{"compound": "CuNa₃O₃", "space_group": "P4₂/mnm, No. 136", "system": "(110) plane strained biaxially by +0.75%", "method": "PBEsol", "energy relative to the unstrained cell [meV/atom]": 0.469, "mean in-plane stress, positive in tension [GPa]": 0.948}
{"compound": "chalcopyrite AlCuSe₂", "system": "(001) plane strained biaxially by -1.5%", "method": "PET-OMAD-S (machine-learned potential)", "energy relative to the unstrained cell [meV/atom]": 2.179, "mean in-plane stress, positive in tension [GPa]": -1.099}
{"compound": "AlScLa₂O₆", "space_group": "I4/m, No. 87", "system": "(001) plane strained biaxially by +3%", "method": "PBEsol", "energy relative to the unstrained cell [meV/atom]": 18.97, "mean in-plane stress, positive in tension [GPa]": 8.287}
{"compound": "Sn₂PtPd", "space_group": "Pmn2₁, No. 31", "system": "[010]–[100] shear strain: +4.5%", "method": "PET-OMat-S (machine-learned potential)", "energy relative to the unstrained cell [meV/atom]": 8.050, "shear stress [GPa]": 2.859}